DFT results

formula; space group; theory; result
Ga4La2Pd5; Fmmm; r2SCAN; "per-atom electron population of the occupied Ga(4s) states 1.2; Ga 4s-band center vs. E_F (occupied states) -6.88 eV; per-atom electron population of the occupied Ga(4p) states 2.1; Ga 4p-band center vs. E_F (occupied states) -3.06 eV"
Al2CrZn; I4/mmm; r2SCAN; ρ × λ (worst axis) 18.6 ×10⁻¹⁶ Ω m²
AgFeP2O7; P21/c; r²SCAN+U shifted to the HSE06 gap; "refractive index at 589 nm nearly parallel to a* 1.83; refractive index at 8° from [001] at a wavelength of 589 nm 1.85; refractive index n along [010] at λ = 589 nm 1.85"
B2F8H6N2; P-1; r²SCAN+rVV10; compression modulus 34 GPa
MnPt6Y; P4/mmm; r2SCAN; "CIELAB lightness L* 80; redness (a*) -1; colour coordinate b* -5; chroma C* 5"
SrCa2Zn6; P6/mmm; r2SCAN; "per-atom electron population of the occupied Zn(3d) states 10; Zn 3d-band center vs. E_F (occupied states) -7.33 eV"
CuPdTe4; P2/m; r²SCAN+rVV10; "real part ε_1 of the complex permittivity for 633 nm light -6.3; imaginary permittivity ε″ at 633 nm 16"
AuRbSe; Pmma; r²SCAN+rVV10; ΔE(VB1–VB2) 0.22 eV
I7In3U; P1; r²SCAN+U; "average QTAIM atomic volume of In 33.1 Å3; average QTAIM atomic volume of U 22.6 Å3; average QTAIM atomic volume of I 48.5 Å3"
CsF6Ir; P-1; r2SCAN; computed electronic band gap 0.49 eV
AsCoNi; Pnma; r2SCAN; "Fermi-level DOS projected onto Co 3d orbitals (per eV per Co atom) 0.43; Fermi-level DOS projected onto Ni 3d orbitals (per eV per Ni atom) 0.30; Fermi-level DOS projected onto As 4s orbitals (per eV per As atom) 0.016; Fermi-level DOS projected onto As 4p orbitals (per eV per As atom) 0.11"
Mo2NbTi6; P-3m1; r2SCAN; enthalpy of formation 0.01 eV per atom